Computed values

Al$_2$Cu (I4/mcm), Mn_Cu + C_i defect complex, θ phase structure, 96-site supercell, 3.99 Å apart, sharing 1 host neighbour, C beside 4 Al
functional: r²SCAN
remark: the functionals find different magnetic states
μ(Mn): 2.73 μB
μ(C): 0.01 μB

Ti$_3$SiC$_2$ (P6$_3$/mmc), Mn diffusion by exchange with a vacancy, on Si's site, paired with a vacancy of Si
functional: PBEsol on r2SCAN geometries
local magnetic moment on Mn in the most stable configuration: 2.63 μB

AlTa$_2$C (P6$_3$/mmc), diffusion of interstitial Mn
functional: r²SCAN
local magnetic moment on Mn in the most stable configuration: 2.55 μB
defect-induced volume change upon relaxation, lowest-energy state: 10.7 Å3
minimum Mn-Al distance in the ground state: 2.28 angstrom
minimum Mn-Ta distance in the ground state: 2.62 angstrom

W (Pm$\bar{3}$n), Mn diffusion by exchange with a vacancy, on W's site, paired with a vacancy of W
functional: RPBE on r2SCAN geometries
local magnetic moment on Mn in the most stable configuration: 1.51 μB

Cu (Fm$\bar{3}$m), Mn_Cu–Ti_Cu defect pair, 108-site supercell, 2.67 Å apart, on lattice sites 2.53 Å apart, sharing 4 host neighbours, antiparallel moments
functional: r²SCAN
μ(Mn): 3.78 μB
μ(Ti): 0.47 μB